V in Im-3m, O trapped at a vacancy, O next to 5 V
functional: r²SCAN
remark: run without spin, though r2SCAN would give the crystal moments
shortest O-V interatomic distance: 1.95 angstrom
off-center displacement of O from the vacancy at the nearest ideal V site: 1.46 angstrom